[LAK ΔSCF on r2SCAN geometries] a-InGaZnO4 at a low density of 4.75 g/cm³, O atom (of a hydroxyl; neighbours Ga at 1.94 Å (which has 4 O), Zn at 2.19 Å (4 O), Zn at 2.21 Å (4 O); H at 0.989 Å; 0.99 Å from the defect) at interstitial H (charge +1; as a hydroxyl; nearest metals Ga at 2.4 Å, Ga at 2.6 Å, Zn at 2.7 Å, Zn at 2.9 Å and In at 3.2 Å) (remark: a learned potential made the glass; without the cell's charged background, about 0.2 eV higher per unit of positive charge): O 1s core-level binding energy shift relative to the O average in the defect-free film = 1.79 eV
[transition-state theory on r2SCAN+rVV10] α-cristobalite SiO2(101) with 4.9 single silanols per nm², reaction O-H* + SiPh(OMe)3 → O-SiPh(OMe)2* + MeOH (first ligand exchange), 1.63 nm² cell (remark: this method missed its lab check on barriers; a higher saddle may lie on the way): log10 of the rate constant in s⁻¹ from the adsorbed state at 100 °C = -1.4, log10 of the rate constant in s⁻¹ from the adsorbed state at 200 °C = 1.3, log10 of the rate constant in s⁻¹ from the adsorbed state at 300 °C = 3.1, log10 of the rate constant in s⁻¹ from the adsorbed state at 400 °C = 4.4